Simulation summary

1. CsAsTe [I-4]: HSE06 calculated bandgap 1.94 eV
2. full-Heusler Co2HfSi: r2SCAN modulus of rigidity 90 GPa, modulus of elasticity in tension 236 GPa
3. La3Ag3Al2 [Pmm2]: r2SCAN (remark: the magnetic order is undecided) total magnetic moment per atom 0.04 μB/atom
4. GeSb2O7 [C2221]: r2SCAN+rVV10 average volume per atom 10.8 Å^3/atom
5. PbMgO(CO3) [Pnma]: HSE06 calculated Eg^dir 4.02 eV, density 5.59 g/cm³, formation energy with respect to competing phases 14 meV per atom
6. Cu2MoO6 [C2/m]: r2SCAN (remark: the magnetic order is undecided) maximum local moment m_max 0.60 μB, volume magnetization μ0M 0.00 T, E(lowest non-FM order) − E(FM) -44 meV per magnetic atom
7. Fe4Rh3Pd [P4/nmm]: r2SCAN maximum local moment m_max 3.44 μB, volume magnetization μ0M 1.79 T, magnitude of the spin polarisation of the Fermi-level density of states 74 %, E(lowest non-FM order) − E(FM) 6 meV per magnetic atom
8. Cu2SiO4 [P2/c]: r2SCAN density 5.04 g/cm³, energy of cohesion 5.05 eV atom⁻¹